Simulation summary

1. HfO2 [P42/nmc], (100) surface, 14.4 Å film: r²SCAN+D3(BJ)-ATM E_vac − E_VBM 6.00 eV
2. Zn₃SeS₂ [Imm2]: r²SCAN mass density 4.566 g/cc, average distance from each atom to its closest neighbor 2.349 Å, lattice parameter a 3.875 Å, unit-cell edge length b 11.63 Å, unit-cell parameter c 5.474 Å, average nearest-neighbor distance around Se (CN = 4) 2.440 Å
3. cassiterite (SnO₂), (100) surface plane, thickness t = 11.9 Å: HSE06@PBE calculated band gap 2.90 eV [observed: bulk SnO2 (tetragonal, P42/mnm): band gap = 3.6 eV]
4. CrSiTe₃ [R3̄], isolated sheet, 3L: r²SCAN+rVV10 magnetic moment 0.60 μB per atom